{"compound": "Fe5Ni6Ge(100)", "space_group": "#71", "method": "r²SCAN", "electron work function [eV]": 4.58}
{"compound": "Zr4GaC2(20-21)", "space_group": "#194", "method": "r2SCAN+rVV10", "electron work function [eV]": 3.33}
{"compound": "Y2Si(001)", "space_group": "#62", "method": "r²SCAN", "electron work function [eV]": 3.24}
{"compound": "Ca3Pd2Ga9", "space_group": "Immm", "system": "(100) surface", "method": "r2SCAN+rVV10", "electron work function [eV]": 4.04}